Formula	Space group	System	Functional	Remark	Result
Se₅Sr₄Y	I4/m	Hf on the Sr site, substituted fraction x = 1/16	r2SCAN+SOC	doubtful: it includes the strain energy of another functional's geometry	substitution energy 3.76 eV
TaRh	P4/nmm	neutral O interstitial, 32-atom cell, Rh-rich	PBEsol	-	formation energy -2.40 eV
SrPd2GeP	I4mm	neutral P vacancy, 25-atom cell, from the pure elements	PBEsol	-	formation energy 2.37 eV
AsPdRu	F4̄3m	neutral As self-interstitial, 48-atom simulation cell, with respect to the elemental phases	r2SCAN+D3(BJ)-ATM	-	formation energy 1.51 eV
LaRhSr₂	R3m	-	PET-OMAD-S (machine-learned potential)	-	elastic constant C44 4.58 GPa; Poisson's ratio (Hill average) 0.273; longitudinal speed of sound in a polycrystal 2.408 km/s; transverse speed of sound in a polycrystal 1.345 km/s; elastic Debye temperature 131.4 K
Cu₂MgS₄Si	I4̄2m	Ga on the Si site, substituted fraction x = 1/4	r2SCAN	-	substitution energy 0.28 eV
(110)-oriented half-Heusler CuMgSb surface	F4̄3m	4.4 Å thick film	r2SCAN	-	surface energy 0.79 J/m²
Sr2TaNO3	Cmcm	P substituting for N, 16.7% P	HSE06	-	lattice constant a 12.30 Å; lattice constant b 5.966 Å; lattice constant c 5.887 Å; mean distance from the doped site to its 2 nearest neighbours 2.319 Å; change in volume per atom 4.846 %
(110)-oriented Al₂MnV surface	F4̄3m	12.4 Å thick film	r2SCAN+rVV10	doubtful	magnetic moment 0.18 μB per atom
(101)-oriented Rb₄SSe surface	P4/mmm	18.0 Å thick film	MS0	-	calculated smallest direct gap 2.250 eV
SnTa₃	P4/mmm	neutral Sn-site vacancy, in the tantalum-rich limit, using a cell of 32 atoms	PET-OMAD-S (machine-learned potential)	-	formation energy 3.07 eV
(110)-oriented L10 CoNi surface	P4/mmm	8.6 Å thick film	WC	-	work function 4.61 eV
CsK₃NiO₄	Cm	-	optPBE-vdW	doubtful: it includes the strain energy of another functional's geometry	energy of mixing from Cs4NiO4 and K4NiO4 in the C2/m structure 14.82 meV/atom
C₆GeSi₅Sn₂	P1	neutral Ge self-interstitial, 28-atom simulation cell, with respect to the elemental phases	HSE06	doubtful: it includes the strain energy of another functional's geometry	formation energy 5.81 eV
SSe₃SnTi	P3m1	-	HSE06+D3(BJ)	-	calculated widest gap near the Fermi level 0.499 eV; calculated gap between filled and empty levels 0.499 eV
(101̄0)-oriented CuNb₂Zn₃ surface	P6₃/mmc	8.7 Å thick film	r2SCAN	-	work function 3.83 eV
Be₃C₄MgN₈	I222	-	r2SCAN	-	electron effective mass 0.68 electron masses
InCdTiCl6	P312	(11-20) surface, 6.6 Å film	HSEsol	doubtful: it includes the strain energy of another functional's geometry	surface energy 0.12 J/m²
AlGaPSb	P3m1	neutral antisite Sb on the P sublattice (site 1 of 3), 48-atom simulation cell, with respect to the elemental phases	PET-OMat-S (machine-learned potential)	-	formation energy 0.55 eV
Al₃Ir₂PdZr₃	P6̄2m	-	r2SCAN+SOC	-	density of states within about 0.2 eV of the Fermi level 0.409 states/eV per atom
N₄Ti₆VZr	Amm2	-	PBEsol	-	density of states within about 0.4 eV of the Fermi level 0.542 states/eV per atom
NiPt₄	I4/m	-	PET-OMat-S (machine-learned potential)	-	formation energy -0.05 eV per atom
Pd4Se7S	P3m1	-	PET-OMat-S (machine-learned potential)	doubtful: it includes the strain energy of another functional's geometry	energy of mixing from PdSe2 and PdS2 in the P-3m1 structure 2.611 meV/atom
(101̄1)-oriented AlB2-type B₂Zr surface	-	12.9 Å thick film	optB88-vdW	-	density of states within about 0.2 eV of the Fermi level 0.222 states/eV per atom
(001)-oriented Ni₃Pt₄Ta₂ surface	C2/m	15.1 Å thick film	r2SCAN	-	work function 4.80 eV
Ge₂Ta	P3₂12	Zn on the Ge site, substituted fraction x = 1/18	PBEsol	-	substitution energy 0.17 eV
(001)-oriented rock-salt PoSr surface	-	16.9 Å thick film	PBEsol	-	surface energy 0.31 J/m²
O₅TaV	P4/n	-	HSE06	-	calculated widest gap near the Fermi level 3.324 eV; calculated gap between filled and empty levels 3.324 eV
InMnTi₂	P4/mmm	-	WC	-	density of states within about 0.2 eV of the Fermi level 0.481 states/eV per atom; mean Fermi velocity 2.421 10⁵ m/s
YAP (AlO₃Y)	-	(001) slab, 5.2 Å thick film	HSE06	-	surface energy 1.44 J/m²
Ag3Br2Cl3	Cm	-	r2SCAN	-	volume 25.6 Å³ per atom
FeHf₂Mn₃	P6₃/mmc	-	PET-OMat-S (machine-learned potential)	-	bulk modulus 160 GPa